amorphous HfO2 with 6.7 OH per nm², surface O atom (bonded to O and 2 Hf; 2.2 Å below the adsorbate-free surface's top heavy atom) beside reacted F2 (split into 2 × F (on Hf)), coverage 0.84 per nm² by r2SCAN on r2SCAN+rVV10 geometries (remark: one small patch, and a learned potential made the glass; other products may be lower) → initial-state Bader charge of O (no core hole) -0.69 e
bare anatase TiO2(101), surface O atom (bonded to H and 2 Ti; level with the adsorbate-free surface's top heavy atom) beside reacted hexafluoroacetylacetone (enol) (split into C5HF6O2 (on Ti) and H (on O)), coverage 0.86 per nm² by r2SCAN on r2SCAN+rVV10 geometries (remark: other products may be lower) → initial-state Bader charge of O (no core hole) -1.25 e, O Bader charge (core-hole state, incl. hole charge) -0.80 e
Si(100)-p(2×2) (clean, buckled dimers), O atom (bonded to C, and to Si of the surface; O-C 1.31 Å, O-surface Si 1.83 Å) of intact adsorbed W(CO)6, 0.85 nm⁻² coverage by r2SCAN on r2SCAN+rVV10 geometries (remark: at best metastable, as a reacted form is lower) → initial-state Bader charge of O (no core hole) -1.31 e
SiO2(101) (α-cristobalite, OSiMe3: 2.4 nm⁻², OH: 2.4 nm⁻²), O atom (in O4Ru; bonded to Ru, and to Si of the surface) of reacted RuO4 (turned into CH3O4Ru (with CH3 from the slab, on Si)), 0.61 nm⁻² coverage by r2SCAN on r2SCAN+rVV10 geometries (remark: one of several forms of this termination; other products may be lower) → initial-state Bader charge of O (no core hole) -1.18 e, O Bader charge (core-hole state, incl. hole charge) -0.75 e, change in adsorbate Bader electron population from the ground state to the core-hole state (overestimates electron transfer) 0.27
bare TiN(100), O atom (in CH3O2S; bonded to S, and to Ti of the surface; one of 2 alike) of reacted MeSO3H (split into CH3O2S (on Ti) and OH (on Ti)), coverage 0.86 per nm² by r2SCAN on r2SCAN+rVV10 geometries (remark: other products may be lower) → initial-state Bader charge of O (no core hole) -1.33 e, O Bader charge (core-hole state, incl. hole charge) -0.79 e, change in adsorbate Bader electron population from the ground state to the core-hole state (overestimates electron transfer) 0.44, range of initial-state O 1s core-level shifts among like atoms (max − min) 0.06 eV
bare monoclinic-phase ZrO2 (-111) substrate, surface O atom (bonded to N of the adsorbate; 2.7 Å above the adsorbate-free surface's top heavy atom) beside reacted NF3 (split into NO (with O from the slab, with no bond to the surface) and 3 × F (on Zr)), 0.75 nm⁻² coverage by r2SCAN on r2SCAN+rVV10 geometries (remark: other products may be lower) → initial-state Bader charge of O (no core hole) -0.59 e
gaseous methanol (MeOH), O atom (bonded to H and C), gas phase, single molecule by r2SCAN on r2SCAN+rVV10 geometries → initial-state Bader charge of O (no core hole) -1.15 e, O Bader charge (core-hole state, incl. hole charge) -0.68 e
Ge(100)-(2×1) slab with one OH at the same end of every dimer in a row and one H at the opposite end, surface O atom (bonded to Ge, and to Hf of the adsorbate; level with the adsorbate-free surface's top heavy atom) beside the adsorbed product of the step O-H* + Hf(NEtMe)4 → O-Hf(NEtMe)3* + HNEtMe, 0.78 nm⁻² coverage by r2SCAN on r2SCAN+rVV10 geometries (remark: the product may have lower forms) → initial-state Bader charge of O (no core hole) -1.27 e, O Bader charge (core-hole state, incl. hole charge) -0.77 e
clean (0001) surface of ruthenium, O atom (bonded to H and Si, and to Ru of the surface) of intact adsorbed SiMe3(OH), 0.99 nm⁻² coverage by r2SCAN on r2SCAN+rVV10 geometries → initial-state Bader charge of O (no core hole) -1.44 e, O Bader charge (core-hole state, incl. hole charge) -1.00 e, change in adsorbate Bader electron population from the ground state to the core-hole state (overestimates electron transfer) 0.44
rutile SnO2 (P42/mnm), C on O's site, charge +4 by r²SCAN (remark: metastable, as the same atoms form a lower defect; a lower, rearranged state exists) → Bader effective charge of an individual O atom at a distance of 3.7 Å from the defect center -1.26 e, Bader effective charge of an individual O atom at a distance of 4.2 Å from the defect center -1.24 e
single O atom inserted into amorphous W2C, in one cell, at the most stable site, with nearby atoms W 2.07, W 2.08, W 2.12, W 2.14, W 2.19 Å away by r²SCAN (remark: a learned potential made the glass) → Bader charge QB of oxygen -1.28 e, estimated oxygen partial volume v_O 8.0 Å³, largest displacement of any host atom (here W) 0.38 Å
amorphous InGaZnO4 with 6.9 OH per nm², surface O atom (bonded to H and 2 Zn, and to Mg of the adsorbate; 0.3 Å below the adsorbate-free surface's top heavy atom; one of 2 alike) beside intact adsorbed MgCp2, coverage 0.86 per nm² by r2SCAN on r2SCAN+rVV10 geometries (remark: one small patch, and a learned potential made the glass; the surface is metastable, as it has a lower form; partly dissociated, with a bond stretched by over 18%; a bond of the surface opens) → initial-state Bader charge of O (no core hole) -1.33 e, O Bader charge (core-hole state, incl. hole charge) -1.03 e, range of initial-state O 1s core-level shifts among like atoms (max − min) 0.27 eV
ordered Hf0.5Zr0.5O2 (Pc, No. 7), F–Ga complex (F_O–Ga_Hf), ferroelectric orthorhombic phase with alternating (001) planes of Hf and Zr, q = 0, at the O site neighboring 2 Hf at 2.04–2.13 Å and 1 Zr at 2.17 Å by r²SCAN → Bader effective charge of an individual O atom at a distance of 3.0 Å from the defect center -1.32 e, Bader effective charge of an individual O atom at a distance of 3.1 Å from the defect center -1.33 e, average net Bader charge of 2 oxygen atoms at a distance of 3.2 Å from the defect centre -1.33 e, average net Bader charge of 2 oxygen atoms at a distance of 3.3 Å from the defect centre -1.34 e, Bader effective charge of an individual O atom at a distance of 3.7 Å from the defect center -1.33 e, Bader effective charge of an individual O atom at a distance of 3.9 Å from the defect center -1.32 e
fluorinated wurtzite ZnO(10-10), with 11.9 F per nm², surface O atom (bonded to 2 Zn, and to Mo of the adsorbate; 1.7 Å below the adsorbate-free surface's top heavy atom) beside reacted MoO2Cl2 (split into ClMoO2 (on F, O and Zn) and Cl (on Zn)), 0.75 nm⁻² coverage by r2SCAN on r2SCAN+rVV10 geometries (remark: the surface is metastable, as it has a lower form; other products may be lower) → initial-state Bader charge of O (no core hole) -1.16 e, O Bader charge (core-hole state, incl. hole charge) -0.75 e
bare MgO (100) substrate, O atom (bonded to H and C) of intact adsorbed acetic acid, 0.71 nm⁻² coverage by r2SCAN on r2SCAN+rVV10 geometries (remark: at best metastable, as a reacted form is lower) → initial-state Bader charge of O (no core hole) -1.21 e
bixbyite indium oxide, O-site P (P_O), defect charge of +1 by r²SCAN → Bader effective charge of an individual O atom at a distance of 4.4 Å from the defect center -1.27 e
clean (110) surface of molybdenum, O atom (bonded to C, and to 2 Mo of the surface) of intact adsorbed CO, 0.89 nm⁻² coverage by r2SCAN on r2SCAN+rVV10 geometries → initial-state Bader charge of O (no core hole) -1.19 e, O Bader charge (core-hole state, incl. hole charge) -0.79 e, change in adsorbate Bader electron population from the ground state to the core-hole state (overestimates electron transfer) 0.86
TiN(111)/o-Hf0.5Zr0.5O2/TiN(111) capacitor with 5.6 excess O atoms/nm², O atom (bonded to 3 Zr at 2.13 to 2.41 Å and 2 Hf at 2.28 to 2.31 Å; 5.2 Å into the orthorhombic Hf0.5Zr0.5O2 from the electrode's outer plane that the polarization points towards) in a stack by r²SCAN (remark: one small model of the interface; the oxide has a head-to-head domain wall) → ground-state atoms-in-molecules (AIM) charge on O -1.30 e
monoclinic HfO2(010) sandwiched between TiN(001) electrodes with an excess of 3.7 O atoms/nm², O atom (bonded to 4 Hf at 2.05 to 2.22 Å; 2.6 Å from the defect's centre; 4.5 Å into the monoclinic HfO2(010) from the electrode's outer plane) at interstitial O (2.0 Å into the monoclinic HfO2(010) from the electrode's outer plane) in a stack by r²SCAN (remark: one small model of the interface; includes a wider rearrangement of the stack) → ground-state atoms-in-molecules (AIM) charge on O -1.38 e, screening charge (electrons gained) on the core-hole atom in bands within roughly 1 eV of EF 0.00
Ti2N (P42/mnm), interstitial O, most stable site, O next to 6 Ti and 2 N by r²SCAN → QTAIM atomic charge q(O) -1.39 e, V_Bader(O) 9.6 Å³
alpha-Al2O3 (R-3c), vacancy of O next to interstitial H, charge -3 by r²SCAN (remark: leaves out electrons in basins with no nucleus) → Bader effective charge of an individual O atom at a distance of 3.9 Å from the defect center -1.65 e, Bader effective charge of an individual O atom at a distance of 5.6 Å from the defect center -1.66 e
clean (111) surface of iridium, O atom (bonded to O, and to Ir of the surface; one of 2 alike) of intact adsorbed O2, 0.98 nm⁻² coverage by r2SCAN on r2SCAN+rVV10 geometries → initial-state Bader charge of O (no core hole) -0.34 e, O Bader charge (core-hole state, incl. hole charge) -0.29 e, change in adsorbate Bader electron population from the ground state to the core-hole state (overestimates electron transfer) 0.88
hafnium nitride (Fm-3m, No. 225), bound O–vacancy pair, with the vacancy on the N site,, O coordinated by 6 Hf by r²SCAN → QTAIM atomic charge q(O) -1.52 e, V_Bader(O) 11.3 Å³
single O atom inserted into amorphous Ru50Ta50, one supercell, highest-energy transition state of the easiest percolating path, with Ta atoms at 2.00, 2.00 and 2.02 Å by r²SCAN (remark: a learned potential made the glass) → Bader charge QB of oxygen -1.26 e, estimated oxygen partial volume v_O 7.4 Å³, largest displacement of any host atom (here Ta) 0.41 Å
pristine (0001) facet of hexagonal-phase La2O3, surface O atom (bonded to 6 La; 1.9 Å below the adsorbate-free surface's top heavy atom) beside the adsorbed product of the step Hf(NMe2)4 → Hf(NMe2)3* + NMe2*, 0.83 nm⁻² coverage by r2SCAN on r2SCAN+rVV10 geometries (remark: the product may have lower forms) → initial-state Bader charge of O (no core hole) -1.44 e
amorphous SiO2 between TaN(001) electrodes with 4.0 more O per nm², O atom (bonded to 2 Si at 1.59 to 1.61 Å with an angle of 144°; 4.7 Å into the amorphous SiO2 from the electrode's outer plane) in a stack by r²SCAN (remark: one small model of the interface) → ground-state atoms-in-molecules (AIM) charge on O -1.68 e, screening charge (electrons gained) on the core-hole atom in bands within roughly 1 eV of EF 0.00
clean (100) facet of the cubic polymorph of TaN (distorted structure), O atom (bonded to H and C, and to Ta of the surface; donating an H bond to O) of intact adsorbed acetylacetone (enol), 0.65 nm⁻² coverage by r2SCAN on r2SCAN+rVV10 geometries (remark: the thin slab distorts; the surface is metastable, as it has a lower form; at best metastable, as a reacted form is lower) → initial-state Bader charge of O (no core hole) -1.18 e, O Bader charge (core-hole state, incl. hole charge) -0.77 e, change in adsorbate Bader electron population from the ground state to the core-hole state (overestimates electron transfer) 0.49
clean (111) surface of copper, O atom (in C3H9GeO3; bonded to C and Ge, and to Cu of the surface; one of 2 alike) of reacted Ge(OMe)4 (split into C3H9GeO3 (on Cu) and CH3O (on Cu)), 1.14 nm⁻² coverage by r2SCAN on r2SCAN+rVV10 geometries (remark: other products may be lower) → initial-state Bader charge of O (no core hole) -1.20 e, O Bader charge (core-hole state, incl. hole charge) -0.74 e, change in adsorbate Bader electron population from the ground state to the core-hole state (overestimates electron transfer) 0.54, range of initial-state O 1s core-level shifts among like atoms (max − min) 0.05 eV
beta-gallium oxide, S–vacancy complex (S_O–Vac_O), net charge 0, at the O lattice position having 3 Ga atoms 1.84 to 1.94 Å away by r²SCAN → Bader effective charge of an individual O atom at a distance of 3.3 Å from the defect center -1.30 e, Bader effective charge of an individual Ga atom at a distance of 3.3 Å from the defect center 1.87 e, Bader effective charge of an individual Ga atom at a distance of 3.4 Å from the defect center 1.89 e, Bader effective charge of an individual O atom at a distance of 3.7 Å from the defect center -1.31 e, average net Bader charge of 3 oxygen atoms at a distance of 3.8 Å from the defect centre -1.30 e, average net Bader charge of 2 oxygen atoms at a distance of 3.9 Å from the defect centre -1.30 e
amorphous SiO2 between Ru(0001) electrodes with 1.1 more O per nm², O atom (bonded to 2 Si at 1.62 to 1.67 Å with an angle of 127°; 2.6 Å from the defect's centre; 4.1 Å into the amorphous SiO2 from the electrode's outer plane) at an O vacancy (3.8 Å into the amorphous SiO2 from the electrode's outer plane) in a stack by r²SCAN (remark: one small model of the interface) → ground-state atoms-in-molecules (AIM) charge on O -1.68 e, screening charge (electrons gained) on the core-hole atom in bands within roughly 1 eV of EF 0.00